- InP (F-43m), under a constant hydrostatic pressure of 8 GPa, in tension along [111], other stresses relaxed, stress and strain counted from the hydrostatic state: r²SCAN volume change (at 15% tensile strain) 7.0 %, volume change (at 17.5% tensile strain) 8.5 %, volume change (at 20% tensile strain) 10.0 %, volume change (at 22.5% tensile strain) 11.6 %, volume change (at 23.8% tensile strain) 12.6 %, volume change (at 25% tensile strain) 13.5 %